Computed values

[r²SCAN+rVV10] H-passivated Si(001)-(2×1) with nonrebonded SB step edges, reaction SnH4(g) + H* → SnH3* + H2(g) (exchange with a surface group; the molecule's Sn atom gives one of its own H atoms to the leaving group, and takes the surface's) at a surface Si atom at a step's edge, surface supercell of 4.73 nm²: bond distance of the new Sn-Si bond in the product state = 2.59 Å, bond distance of the new Sn-H bond in the product state = 1.71 Å